DFT results

- CdCo3O4 [R-3m, No. 166]: DFT-PBEsol (remark: not the ground state) bulk modulus K 175 GPa
- CaPb3F8 [Pm-3m]: DFT-PBEsol E_form -2.73 eV per atom
- chalcopyrite zinc tin phosphide [I-42d, No. 122]: mBJ theoretical E_g (direct) 1.686 eV [lab value: band gap 1.66 eV (298 K, direct)]
- CdHg2ZnTe4 [Cm, No. 8]: DFT-r2SCAN lattice parameter a 15.15 angstrom, b-axis length 4.556 angstrom, c 7.900 angstrom, density 6.737 g cm⁻³, mean nearest-neighbour (NN) spacing 2.745 angstrom, cell angle beta (conventional cell) 99.89 deg